Simulation summary

formula; symmetry; case; theory; remark; result
beta-Ga2O3; -; In_Ga, octahedral Ga site, neutral, 1e20 defects/cm³; r²SCAN + T-matrix and Boltzmann transport; this method missed its lab check; "⟨τph-def⁻¹⟩ at 1.5 THz (mass difference only) 0.21 ns⁻¹; ⟨τph-def⁻¹⟩ at 2 THz (mass difference only) 0.91 ns⁻¹; ⟨τph-def⁻¹⟩ at 3 THz (mass difference only) 7.8 ns⁻¹; ⟨τph-def⁻¹⟩ at 4 THz (mass difference only) 23 ns⁻¹; ⟨τph-def⁻¹⟩ at 6 THz (mass difference only) 14 ns⁻¹"
C; Fd-3m; Pd on C's site, charge -1, 3 unpaired electrons, no free-carrier scattering, 1e20 defects/cm³; HSE06 (partly with r²SCAN force constants) + T-matrix and Boltzmann transport; "the same calculation in r2SCAN missed its lab check on dopants that give free carriers; leaves out scattering by the defect's spin or reorientation; from a small supercell, whose images affect the defect strongly"; "⟨τph-def⁻¹⟩ at 4 THz (mass difference only) 4.1 ns⁻¹; ⟨τph-def⁻¹⟩ at 6 THz (mass difference only) 56 ns⁻¹; ⟨τph-def⁻¹⟩ at 8 THz (mass difference only) 810 ns⁻¹; ⟨τph-def⁻¹⟩ at 12 THz (mass difference only) 130 ns⁻¹; ⟨τph-def⁻¹⟩ at 16 THz (mass difference only) 64 ns⁻¹; ⟨τph-def⁻¹⟩ at 24 THz (mass difference only) 75 ns⁻¹"
3C-SiC; F-43m; Fe on C's site, charge +1, 1 unpaired electron, Fe relaxed off the site, like an interstitial beside a vacancy, no free-carrier scattering, 1e20 defects/cm³; HSE06 (partly with r²SCAN force constants) + T-matrix and Boltzmann transport; "the same calculation in r2SCAN missed its lab check on dopants that give free carriers; leaves out scattering by the defect's spin or reorientation; from a small supercell, whose images affect the defect strongly"; "⟨τph-def⁻¹⟩ at 2 THz (mass difference only) 0.18 ns⁻¹; ⟨τph-def⁻¹⟩ at 3 THz (mass difference only) 1.1 ns⁻¹; ⟨τph-def⁻¹⟩ at 4 THz (mass difference only) 4.6 ns⁻¹; ⟨τph-def⁻¹⟩ at 6 THz (mass difference only) 60 ns⁻¹; ⟨τph-def⁻¹⟩ at 8 THz (mass difference only) 120 ns⁻¹; ⟨τph-def⁻¹⟩ at 12 THz (mass difference only) 45 ns⁻¹"
zinc-blende GaAs; -; P_As, neutral, 1e20 defects/cm³; HSE06 (partly with r²SCAN force constants) + T-matrix and Boltzmann transport; the same calculation in r2SCAN missed its lab check; "⟨τph-def⁻¹⟩ at 0.5 THz (mass difference only) 0.0040 ns⁻¹; ⟨τph-def⁻¹⟩ at 1 THz (mass difference only) 0.070 ns⁻¹; ⟨τph-def⁻¹⟩ at 1.5 THz (mass difference only) 0.42 ns⁻¹; ⟨τph-def⁻¹⟩ at 2 THz (mass difference only) 2.3 ns⁻¹; ⟨τph-def⁻¹⟩ at 3 THz (mass difference only) 11 ns⁻¹; ⟨τph-def⁻¹⟩ at 4 THz (mass difference only) 3.3 ns⁻¹"
zinc-blende InP; F-43m; N_P, neutral, 1e20 defects/cm³; PBEsol (partly with r²SCAN force constants) + T-matrix and Boltzmann transport; the same calculation in r2SCAN missed its lab check; "⟨τph-def⁻¹⟩ at 0.5 THz (mass difference only) 0.0013 ns⁻¹; ⟨τph-def⁻¹⟩ at 1 THz (mass difference only) 0.026 ns⁻¹; ⟨τph-def⁻¹⟩ at 1.5 THz (mass difference only) 0.27 ns⁻¹; ⟨τph-def⁻¹⟩ at 2 THz (mass difference only) 1.1 ns⁻¹; ⟨τph-def⁻¹⟩ at 3 THz (mass difference only) 0.15 ns⁻¹"
ZnInGaO4; R3m; Hf on Zn's site, ordered model, charge +2, no free-carrier scattering, 1e20 defects/cm³; PBEsol (partly with r²SCAN force constants) + T-matrix and Boltzmann transport; "the same calculation in r2SCAN missed its lab check on dopants that give free carriers; the real, disordered material conducts heat much less well"; "⟨τph-def⁻¹⟩ at 0.5 THz (mass difference only) 0.018 ns⁻¹; ⟨τph-def⁻¹⟩ at 1 THz (mass difference only) 0.38 ns⁻¹; ⟨τph-def⁻¹⟩ at 1.5 THz (mass difference only) 3.3 ns⁻¹; ⟨τph-def⁻¹⟩ at 2 THz (mass difference only) 49 ns⁻¹; ⟨τph-def⁻¹⟩ at 3 THz (mass difference only) 54 ns⁻¹; ⟨τph-def⁻¹⟩ at 4 THz (mass difference only) 35 ns⁻¹"
B1 MgO; -; Y_Mg, charge +1, no free-carrier scattering, 1e20 defects/cm³; r²SCAN + T-matrix and Boltzmann transport; this method missed its lab check on dopants that give free carriers; "⟨τph-def⁻¹⟩ at 2 THz (mass difference only) 0.88 ns⁻¹; ⟨τph-def⁻¹⟩ at 3 THz (mass difference only) 7.9 ns⁻¹; ⟨τph-def⁻¹⟩ at 4 THz (mass difference only) 76 ns⁻¹; ⟨τph-def⁻¹⟩ at 6 THz (mass difference only) 110 ns⁻¹; ⟨τph-def⁻¹⟩ at 8 THz (mass difference only) 32 ns⁻¹; ⟨τph-def⁻¹⟩ at 12 THz (mass difference only) 20 ns⁻¹"
zinc-blende GaSb; F-43m; Si_Sb, charge -1, no free-carrier scattering, 1e20 defects/cm³; HSE06 (partly with r²SCAN force constants) + T-matrix and Boltzmann transport; the same calculation in r2SCAN missed its lab check on dopants that give free carriers; "⟨τph-def⁻¹⟩ at 0.5 THz (mass difference only) 0.028 ns⁻¹; ⟨τph-def⁻¹⟩ at 1 THz (mass difference only) 0.48 ns⁻¹; ⟨τph-def⁻¹⟩ at 1.5 THz (mass difference only) 4.3 ns⁻¹; ⟨τph-def⁻¹⟩ at 2 THz (mass difference only) 20 ns⁻¹; ⟨τph-def⁻¹⟩ at 3 THz (mass difference only) 41 ns⁻¹"
2H-AlN; -; Ir_Al, charge +2, no free-carrier scattering, 1e20 defects/cm³; PBEsol (partly with r²SCAN force constants) + T-matrix and Boltzmann transport; "the same calculation in r2SCAN missed its lab check on dopants that give free carriers; from a small supercell, whose images affect the defect strongly"; "⟨τph-def⁻¹⟩ at 2 THz (mass difference only) 11 ns⁻¹; ⟨τph-def⁻¹⟩ at 3 THz (mass difference only) 250 ns⁻¹; ⟨τph-def⁻¹⟩ at 4 THz (mass difference only) 390 ns⁻¹; ⟨τph-def⁻¹⟩ at 6 THz (mass difference only) 70 ns⁻¹; ⟨τph-def⁻¹⟩ at 8 THz (mass difference only) 65 ns⁻¹; ⟨τph-def⁻¹⟩ at 12 THz (mass difference only) 73 ns⁻¹"
α-Al2O3; -; Nb_Al, charge +2, no free-carrier scattering, 1e20 defects/cm³; r²SCAN + T-matrix and Boltzmann transport; this method missed its lab check on dopants that give free carriers; "⟨τph-def⁻¹⟩ at 2 THz (mass difference only) 0.53 ns⁻¹; ⟨τph-def⁻¹⟩ at 3 THz (mass difference only) 4.0 ns⁻¹; ⟨τph-def⁻¹⟩ at 4 THz (mass difference only) 25 ns⁻¹; ⟨τph-def⁻¹⟩ at 6 THz (mass difference only) 210 ns⁻¹; ⟨τph-def⁻¹⟩ at 8 THz (mass difference only) 84 ns⁻¹; ⟨τph-def⁻¹⟩ at 12 THz (mass difference only) 42 ns⁻¹"
wurtzite GaN; -; In_Ga, neutral, 1e20 defects/cm³; PBEsol (partly with r²SCAN force constants) + T-matrix and Boltzmann transport; the same calculation in r2SCAN missed its lab check; "⟨τph-def⁻¹⟩ at 1 THz (mass difference only) 0.022 ns⁻¹; ⟨τph-def⁻¹⟩ at 1.5 THz (mass difference only) 0.12 ns⁻¹; ⟨τph-def⁻¹⟩ at 2 THz (mass difference only) 0.46 ns⁻¹; ⟨τph-def⁻¹⟩ at 3 THz (mass difference only) 4.5 ns⁻¹; ⟨τph-def⁻¹⟩ at 4 THz (mass difference only) 35 ns⁻¹; ⟨τph-def⁻¹⟩ at 6 THz (mass difference only) 18 ns⁻¹"
zinc-blende AlAs; F-43m; Zn_Al, charge -1, no free-carrier scattering, 1e20 defects/cm³; HSE06 (partly with r²SCAN force constants) + T-matrix and Boltzmann transport; the same calculation in r2SCAN missed its lab check on dopants that give free carriers; "⟨τph-def⁻¹⟩ at 0.5 THz (mass difference only) 0.0042 ns⁻¹; ⟨τph-def⁻¹⟩ at 1 THz (mass difference only) 0.082 ns⁻¹; ⟨τph-def⁻¹⟩ at 1.5 THz (mass difference only) 0.60 ns⁻¹; ⟨τph-def⁻¹⟩ at 2 THz (mass difference only) 3.7 ns⁻¹; ⟨τph-def⁻¹⟩ at 3 THz (mass difference only) 20 ns⁻¹; ⟨τph-def⁻¹⟩ at 4 THz (mass difference only) 12 ns⁻¹"
bixbyite In2O3; Ia-3; H_O, charge +1, no free-carrier scattering, 1e20 defects/cm³; r²SCAN + T-matrix and Boltzmann transport; "this method missed its lab check on dopants that give free carriers; rough, as an atom is too loosely held to be harmonic"; "⟨τph-def⁻¹⟩ at 0.5 THz (mass difference only) 0.00026 ns⁻¹; ⟨τph-def⁻¹⟩ at 1 THz (mass difference only) 0.0039 ns⁻¹; ⟨τph-def⁻¹⟩ at 1.5 THz (mass difference only) 0.018 ns⁻¹; ⟨τph-def⁻¹⟩ at 2 THz (mass difference only) 0.055 ns⁻¹; ⟨τph-def⁻¹⟩ at 3 THz (mass difference only) 0.19 ns⁻¹; ⟨τph-def⁻¹⟩ at 4 THz (mass difference only) 0.22 ns⁻¹"
β-Si3N4; -; As_N, 6h N site, charge +2, As relaxed off the site, like an interstitial beside a vacancy, no free-carrier scattering, 1e20 defects/cm³; HSE06 (partly with r²SCAN force constants) + T-matrix and Boltzmann transport; "the same calculation in r2SCAN missed its lab check on dopants that give free carriers; this method makes the pure crystal's conductivity far too high"; "⟨τph-def⁻¹⟩ at 2 THz (mass difference only) 0.80 ns⁻¹; ⟨τph-def⁻¹⟩ at 3 THz (mass difference only) 11 ns⁻¹; ⟨τph-def⁻¹⟩ at 4 THz (mass difference only) 77 ns⁻¹; ⟨τph-def⁻¹⟩ at 6 THz (mass difference only) 110 ns⁻¹; ⟨τph-def⁻¹⟩ at 8 THz (mass difference only) 73 ns⁻¹; ⟨τph-def⁻¹⟩ at 12 THz (mass difference only) 58 ns⁻¹"
alpha-Ge; -; O_Ge, charge -2, O relaxed off the site, like an interstitial beside a vacancy, no free-carrier scattering, 1e20 defects/cm³; r²SCAN + T-matrix and Boltzmann transport; "this method missed its lab check on dopants that give free carriers; rough, as its electronic state depends on the k-points; rough, as an atom is too loosely held to be harmonic; sensitive to a small gap between the defect's levels"; "⟨τph-def⁻¹⟩ at 0.5 THz (mass difference only) 0.0065 ns⁻¹; ⟨τph-def⁻¹⟩ at 1 THz (mass difference only) 0.11 ns⁻¹; ⟨τph-def⁻¹⟩ at 1.5 THz (mass difference only) 0.61 ns⁻¹; ⟨τph-def⁻¹⟩ at 2 THz (mass difference only) 3.6 ns⁻¹; ⟨τph-def⁻¹⟩ at 3 THz (mass difference only) 23 ns⁻¹; ⟨τph-def⁻¹⟩ at 4 THz (mass difference only) 32 ns⁻¹"
cubic BN; -; Ni_B, neutral, 3 unpaired electrons, 1e20 defects/cm³; HSE06 (partly with r²SCAN force constants) + T-matrix and Boltzmann transport; "the same calculation in r2SCAN missed its lab check; leaves out scattering by the defect's spin or reorientation; from a small supercell, whose images affect the defect strongly"; "⟨τph-def⁻¹⟩ at 3 THz (mass difference only) 0.37 ns⁻¹; ⟨τph-def⁻¹⟩ at 4 THz (mass difference only) 1.4 ns⁻¹; ⟨τph-def⁻¹⟩ at 6 THz (mass difference only) 13 ns⁻¹; ⟨τph-def⁻¹⟩ at 8 THz (mass difference only) 130 ns⁻¹; ⟨τph-def⁻¹⟩ at 12 THz (mass difference only) 160 ns⁻¹; ⟨τph-def⁻¹⟩ at 16 THz (mass difference only) 70 ns⁻¹"
B4 ZnO; -; P_O, neutral, 1 unpaired electron, 1e20 defects/cm³; PBEsol (partly with r²SCAN force constants) + T-matrix and Boltzmann transport; "the same calculation in r2SCAN missed its lab check; leaves out scattering by the defect's spin or reorientation; the change in the bonds probably reaches beyond the atoms calculated; the longest shear waves are probably too slow; sensitive to a small gap between the defect's levels"; "⟨τph-def⁻¹⟩ at 0.5 THz (mass difference only) 0.00065 ns⁻¹; ⟨τph-def⁻¹⟩ at 1 THz (mass difference only) 0.0096 ns⁻¹"
monoclinic HfO2; -; Mg_Hf, charge -2, no free-carrier scattering, 1e20 defects/cm³; r²SCAN + T-matrix and Boltzmann transport; "this method missed its lab check on dopants that give free carriers; the host's anharmonic force constants fit less well than usual"; "⟨τph-def⁻¹⟩ at 1.5 THz (mass difference only) 0.75 ns⁻¹; ⟨τph-def⁻¹⟩ at 2 THz (mass difference only) 2.3 ns⁻¹; ⟨τph-def⁻¹⟩ at 3 THz (mass difference only) 13 ns⁻¹; ⟨τph-def⁻¹⟩ at 4 THz (mass difference only) 38 ns⁻¹; ⟨τph-def⁻¹⟩ at 6 THz (mass difference only) 51 ns⁻¹; ⟨τph-def⁻¹⟩ at 8 THz (mass difference only) 18 ns⁻¹"
zinc-blende Ge0.5Si0.5; -; vanadium atom occupying a Ge lattice site, ordered model, charge -1, 2 unpaired electrons, no free-carrier scattering, 1e20 defects/cm³; HSE06 (partly with r²SCAN force constants) + T-matrix and Boltzmann transport; "the same calculation in r2SCAN missed its lab check on dopants that give free carriers; leaves out scattering by the defect's spin or reorientation; from a small supercell, whose images affect the defect strongly; the real, disordered material conducts heat much less well"; "⟨τph-def⁻¹⟩ at 0.5 THz (mass difference only) 0.00084 ns⁻¹; ⟨τph-def⁻¹⟩ at 1 THz (mass difference only) 0.014 ns⁻¹; ⟨τph-def⁻¹⟩ at 1.5 THz (mass difference only) 0.078 ns⁻¹; ⟨τph-def⁻¹⟩ at 2 THz (mass difference only) 0.31 ns⁻¹; ⟨τph-def⁻¹⟩ at 3 THz (mass difference only) 3.9 ns⁻¹; ⟨τph-def⁻¹⟩ at 4 THz (mass difference only) 11 ns⁻¹"
B3 AlP; -; H_P, charge +2, H relaxed off the site, no free-carrier scattering, 1e20 defects/cm³; PBEsol (partly with r²SCAN force constants) + T-matrix and Boltzmann transport; the same calculation in r2SCAN missed its lab check on dopants that give free carriers; "⟨τph-def⁻¹⟩ at 1 THz (mass difference only) 0.048 ns⁻¹; ⟨τph-def⁻¹⟩ at 1.5 THz (mass difference only) 0.25 ns⁻¹; ⟨τph-def⁻¹⟩ at 2 THz (mass difference only) 0.83 ns⁻¹; ⟨τph-def⁻¹⟩ at 3 THz (mass difference only) 5.8 ns⁻¹; ⟨τph-def⁻¹⟩ at 4 THz (mass difference only) 23 ns⁻¹; ⟨τph-def⁻¹⟩ at 6 THz (mass difference only) 86 ns⁻¹"